| compound | symmetry | case | method | remark | result |
|---|---|---|---|---|---|
| Al2InGa2As5 | Cm | -2.4% (010) biaxial strain | r²SCAN | without LO-TO splitting | top zone-centre optical mode 378 1/cm |
| FeRhCoSi | F-43m | uniaxial ε_[001] = +2%, ε_⊥ = 0 | SCAN+rVV10 | - | density of states N(E) averaged over approximately E_F ± 0.2 eV 0.637 states/eV per atom; mean Fermi velocity ⟨v_F⟩ 3.647 10⁵ m/s; near-E_F spin polarization -49.16 %; largest local magnetic moment (spin contribution) 3.227 μ_B |
| Nb2GaC MAX phase | - | -1.5% (0001) biaxial strain | mBEEF | - | average volume per atom 14.1 Å3/atom |
| MgCu2GeSe4 | I-42m | +3% uniaxial strain along [001], other dimensions held | HSE | - | calculated lowest direct bandgap 1.187 eV; energy relative to the unstrained structure 4.296 meV atom⁻¹; axial stress under uniaxial loading (tensile positive) 2.186 GPa |